We ran r2SCAN+D3(BJ) on Al3B3N5Sb (Cm) and found that its lattice parameter a is 14.99 Å, its lattice parameter b is 2.853 Å, its cell length c is 10.61 Å, its D_calc is 2.896 g/cc, its average distance from each atom to its closest neighbor is 1.645 Å and its lattice parameter β (conventional cell) is 129.5 deg.
We ran r2SCAN meta-GGA on Mg2Cd2Zn3S7 (Cm) and found that its lattice parameter a is 28.38 Å, its lattice parameter b is 3.947 Å, its cell length c is 5.599 Å, its D_calc is 3.748 g/cc, its average distance from each atom to its closest neighbor is 2.379 Å and its lattice parameter β (conventional cell) is 101.3 deg.
We ran r2SCAN meta-GGA on ZrVW intermetallic (Imma) and found that its lattice parameter a is 5.281 Å, its lattice parameter b is 5.326 Å, its cell length c is 7.459 Å, its D_calc is 10.32 g/cc, its average distance from each atom to its closest neighbor is 2.793 Å and its shortest center-to-vertex distance in the V coordination polyhedron is 2.644 Å.
We ran r2SCAN+D3(BJ) on Sb2Si3S9 (P63/m) and found that its lattice parameter a is 8.409 Å, its cell length c is 11.68 Å, its D_calc is 2.862 g/cc, its average distance from each atom to its closest neighbor is 2.167 Å, its shortest center-to-vertex distance in the Sb coordination polyhedron is 2.483 Å and its longest Sb bond length in the first coordination shell is 2.483 Å.
We ran HSE06 hybrid DFT on Cs2SeS2 (Cmc21) (-3% uniaxial strain along [001]) and found that its lattice parameter a is 7.922 Å, its lattice parameter b is 11.26 Å, its cell length c is 8.084 Å, its D_calc is 3.767 g/cc, its average distance from each atom to its closest neighbor is 2.744 Å and its shortest center-to-vertex distance in the S coordination polyhedron is 2.214 Å.
When Pd2BiTe (P-6m2) (+2.4% uniaxial strain along [1-100]) is calculated with r2SCAN meta-GGA, the lattice parameter a is 4.309 Å, the cell length c is 5.662 Å, the D_calc is 10.22 g/cc, the average distance from each atom to its closest neighbor is 2.827 Å, the shortest center-to-vertex distance in the Te coordination polyhedron is 2.833 Å and the longest Te bond length in the first coordination shell is 2.851 Å.
When WMo (Cmm2) (+3% biaxial strain in the (001) plane) is calculated with r2SCAN meta-GGA, the lattice parameter a is 3.256 Å, the lattice parameter b is 4.615 Å, the cell length c is 17.44 Å, the D_calc is 14.18 g/cc, the average distance from each atom to its closest neighbor is 2.719 Å and the shortest center-to-vertex distance in the W coordination polyhedron is 2.716 Å.
When Ir4CoAl5 intermetallic (P4/mmm) is calculated with DFT (PBEsol), the lattice parameter a is 2.965 Å, the cell length c is 14.75 Å, the D_calc is 12.33 g/cc and the average distance from each atom to its closest neighbor is 2.547 Å.
We ran r2SCAN meta-GGA on NbCo3NiAg (R3m) and found that its lattice parameter a is 4.700 Å, its cell length c is 12.00 Å, its D_calc is 9.469 g/cc, its average distance from each atom to its closest neighbor is 2.485 Å, its shortest center-to-vertex distance in the Ni coordination polyhedron is 2.408 Å and its longest Ni bond length in the first coordination shell is 2.425 Å.
We ran HSE06+D3 on Te2PtS6 (C2/m) (+1.5% uniaxial strain along [010]) and found that its lattice parameter a is 11.93 Å, its lattice parameter b is 3.636 Å, its cell length c is 11.13 Å, its D_calc is 4.829 g/cc, its average distance from each atom to its closest neighbor is 2.431 Å and its shortest center-to-vertex distance in the Pt coordination polyhedron is 2.351 Å.
When Zr2Ti2Ru3N7 (zirconium titanium ruthenium nitride) (R3m) is calculated with r2SCAN meta-GGA, the lattice parameter a is 3.187 Å, the cell length c is 49.42 Å, the D_calc is 7.785 g/cc, the average distance from each atom to its closest neighbor is 2.126 Å, the shortest center-to-vertex distance in the Ti coordination polyhedron is 2.033 Å and the longest Ti bond length in the first coordination shell is 2.293 Å.
When SnPb4Se5 (tin lead selenide) (R-3m) (+2.4% uniaxial strain along [1-100]) is calculated with r2SCAN meta-GGA, the lattice parameter a is 4.420 Å, the cell length c is 52.75 Å, the D_calc is 7.603 g/cc, the average distance from each atom to its closest neighbor is 3.070 Å, the shortest center-to-vertex distance in the Sn coordination polyhedron is 3.031 Å and the longest Sn bond length in the first coordination shell is 3.057 Å.